DFT results

When BBa2BrO3 in No. 164 is calculated with DFT-PBEsol, the volume is 20.3 Å3/atom.